Simulation summary

## H diffusion along the coincidence interface of Mo(110) with bcc Ta(110), domain matching at 9:8 surface unit cells, 19.5° twist, Ta carrying strains of 1.1% and 1.1%
RPBE results
remark: the same calculation in r2SCAN missed its lab check; an idealized interface; the defect probably lies lower away from the interface; an atom of the conductor has entered the other material
hydrogen interstitial migration energy in the [1̄11] direction: 0.29 eV
hydrogen interstitial migration energy in the [11̄2] direction: 0.29 eV

## clean AlN(101̄0), band of the symmetric C-H stretch of CH3 bonded to N (6 modes per cell) at the reacting site after the step Hf(NMe2)4 → Hf(NMe2)3* + NMe2*, in-plane cell area of 0.9 nm²
HSE06-D3(BJ) results
remark: not checked against measurements; this method's intensities are noisy here, and weak ones by twofold or more; the product may have lower forms
per-cell infrared absorption intensity for light polarized normal to the surface: 88 km/mol